First-principles data

Formula & Space group & System & Functional & Remark & Result \\
\hline
hydroxylated α-cristobalite SiO2(101) (single silanols, 4.9 OH/nm²) & - & band of the bend of CH bonded to two C and Ru (mixed with the C-C stretch of CH bonded to two C and Ru; the highest in wavenumber of 6 such; 2 modes per cell) at the reacting site after the step O-H* + RuCpEt(CO)2 → O-Ru(C5H5)(CO)2* + C2H6, slab model with a cell area of 1.6 nm² & PBEsol & such values missed their lab check in r2SCAN+rVV10; the product may have lower forms & intensity-weighted band center in the harmonic approximation 1408 cm-1 \\
o-hafnium oxide & No. 29 & (Ta_Hf + H_i) complex, charge 0, C1 symmetry, local vibrational mode: the 3rd highest of 3 & PBEsol at r2SCAN's lattice & - & harmonic vibrational frequency 1141 cm-1 \\